Task: estimate the r²SCAN+U result for Fr$_{2}$NiMnF$_{6}$ [#160].
Answer: modulus of the Ni atomic spin moment with SO coupling 1.74 Bohr magnetons, modulus of the Mn atomic spin moment with SO coupling 4.28 Bohr magnetons and net μ$_{spin}$ (SOC) 2.00 μB per formula unit

Task: estimate the DFT-r2SCAN result for NiPt$_{2}$Cu [#166].
Answer: modulus of the Ni atomic spin moment with SO coupling 1.02 Bohr magnetons, modulus of the Pt atomic spin moment with SO coupling 0.15 Bohr magnetons and net μ$_{spin}$ (SOC) 1.25 μB per formula unit

Task: estimate the r²SCAN+U result for MnSbO$_{4}$ [#109].
Answer: modulus of the Mn atomic spin moment with SO coupling 3.40 Bohr magnetons and net μ$_{spin}$ (SOC) 4.00 μB per formula unit

Q: What does r²SCAN+U+rVV10 give for Sn$_{2}$VBr$_{6}$ [#14]?
A: The modulus of the V atomic spin moment with SO coupling is 2.56 Bohr magnetons and the net μ$_{spin}$ (SOC) is 3.00 μB per formula unit.

Q: What does r²SCAN+U give for Sr$_{2}$NiPtO$_{6}$ [#8]?
A: The modulus of the Ni atomic spin moment with SO coupling is 1.65 Bohr magnetons, the modulus of the Pt atomic spin moment with SO coupling is 0.41 Bohr magnetons and the modulus of the O atomic spin moment with SO coupling is 0.11 Bohr magnetons.

Q: What does r²SCAN+U+rVV10 give for HgMn$_{2}$SnCl$_{8}$ [#10]?
A: The modulus of the Mn atomic spin moment with SO coupling is 4.50 Bohr magnetons.

Q: What does DFT-r2SCAN give for U$_{2}$Re$_{2}$C$_{3}$ [#12]?
A: The modulus of the U atomic spin moment with SO coupling is 1.35 Bohr magnetons.

Task: estimate the DFT-r2SCAN result for Sc$_{2}$InPuO$_{8}$ [#65].
Answer: modulus of the Pu atomic spin moment with SO coupling 1.07 Bohr magnetons

Task: estimate the r²SCAN+rVV10 result for CsMnInTe$_{3}$ [#15].
Answer: modulus of the Mn atomic spin moment with SO coupling 4.32 Bohr magnetons

Task: estimate the DFT-r2SCAN result for Nb$_{6}$W$_{5}$Fe [#71].
Answer: modulus of the Fe atomic spin moment with SO coupling 2.15 Bohr magnetons

Q: What does r²SCAN+U give for CeTl2RbCl6 [P2_1/c]?
A: The modulus of the Ce atomic spin moment with SO coupling is 0.98 Bohr magnetons and the net μ$_{spin}$ (SOC) is 0.99 μB per formula unit.

Q: What does r²SCAN+U give for SrAgPuCl$_{6}$ [#163]?
A: The modulus of the Pu atomic spin moment with SO coupling is 4.56 Bohr magnetons and the net μ$_{spin}$ (SOC) is 4.86 μB per formula unit.

Task: estimate the r²SCAN+U result for NiPtTaO6 [P42nm].
Answer: modulus of the Ni atomic spin moment with SO coupling 1.72 Bohr magnetons, modulus of the Pt atomic spin moment with SO coupling 0.21 Bohr magnetons, modulus of the O atomic spin moment with SO coupling 0.11 Bohr magnetons and net μ$_{spin}$ (SOC) 2.71 μB per formula unit

Task: estimate the DFT-r2SCAN result for BiCu$_{2}$O$_{2}$(AsO$_{4}$) [#62].
Answer: modulus of the Cu atomic spin moment with SO coupling 0.63 Bohr magnetons

Task: estimate the DFT-r2SCAN result for Sc$_{6}$Co$_{5}$Ir [#65].
Answer: modulus of the Co atomic spin moment with SO coupling 1.22 Bohr magnetons

Task: estimate the DFT-r2SCAN result for Y2CoIr2 [Immm].
Answer: modulus of the Co atomic spin moment with SO coupling 1.96 Bohr magnetons and modulus of the Ir atomic spin moment with SO coupling 0.22 Bohr magnetons

Q: What does r²SCAN+U+rVV10 give for NiTeF$_{2}$ [#166]?
A: The modulus of the Ni atomic spin moment with SO coupling is 1.75 Bohr magnetons and the net μ$_{spin}$ (SOC) is 1.91 μB per formula unit.

Task: estimate the DFT-r2SCAN result for TaCoRu [#194].
Answer: modulus of the Co atomic spin moment with SO coupling 0.38 Bohr magnetons

Q: What does r²SCAN+rVV10 give for Rb$_{2}$NbI$_{5}$Cl [#107]?
A: The modulus of the Nb atomic spin moment with SO coupling is 0.61 Bohr magnetons.

Task: estimate the DFT-r2SCAN result for Gd$_{2}$Re$_{2}$C$_{3}$ [#12].
Answer: modulus of the Gd atomic spin moment with SO coupling 6.92 Bohr magnetons

Q: What does DFT-r2SCAN give for Ca$_{2}$ScNpN$_{4}$ [#10]?
A: The modulus of the Np atomic spin moment with SO coupling is 1.71 Bohr magnetons and the net μ$_{spin}$ (SOC) is 1.91 μB per formula unit.

Q: What does DFT-r2SCAN give for V5WCr6 [Cmmm]?
A: The modulus of the V atomic spin moment with SO coupling is 0.97 Bohr magnetons, the modulus of the W atomic spin moment with SO coupling is 0.44 Bohr magnetons and the net μ$_{spin}$ (SOC) is 3.57 μB per formula unit.

Q: What does DFT-r2SCAN give for SrYb2O4 [Pnma]?
A: The modulus of the Yb atomic spin moment with SO coupling is 0.85 Bohr magnetons and the net μ$_{spin}$ (SOC) is 1.83 μB per formula unit.

Q: What does DFT-r2SCAN give for YTaSi [#139]?
A: The modulus of the Y atomic spin moment with SO coupling is 0.18 Bohr magnetons.

Q: What does r²SCAN+rVV10 give for CoAuSb$_{6}$ [#12]?
A: The modulus of the Co atomic spin moment with SO coupling is 0.64 Bohr magnetons and the net μ$_{spin}$ (SOC) is 0.76 μB per formula unit.

Q: What does DFT-r2SCAN give for BiCu$_{2}$VO$_{6}$ [#2]?
A: The modulus of the Cu atomic spin moment with SO coupling is 0.63 Bohr magnetons.

Q: What does r²SCAN+rVV10 give for K$_{2}$PuSnS$_{4}$ [#10]?
A: The modulus of the Pu atomic spin moment with SO coupling is 4.00 Bohr magnetons.

Q: What does DFT-r2SCAN give for Na$_{2}$MnNpS$_{4}$ [#10]?
A: The modulus of the Mn atomic spin moment with SO coupling is 4.39 Bohr magnetons and the modulus of the Np atomic spin moment with SO coupling is 2.76 Bohr magnetons.

Task: estimate the r²SCAN+U result for Rb$_{2}$MnSbF$_{6}$ [#139].
Answer: modulus of the Mn atomic spin moment with SO coupling 4.14 Bohr magnetons and modulus of the Sb atomic spin moment with SO coupling 0.16 Bohr magnetons

Q: What does r²SCAN+U give for TlMnCl3 [Pnma]?
A: The modulus of the Mn atomic spin moment with SO coupling is 4.47 Bohr magnetons.

Q: What does r²SCAN+U+rVV10 give for Fr2CrBr4 [I4/mmm]?
A: The modulus of the Cr atomic spin moment with SO coupling is 3.66 Bohr magnetons and the net μ$_{spin}$ (SOC) is 4.00 μB per formula unit.

Q: What does r²SCAN+rVV10 give for Rb$_{2}$LiPuCl$_{6}$ [#225]?
A: The modulus of the Pu atomic spin moment with SO coupling is 4.50 Bohr magnetons.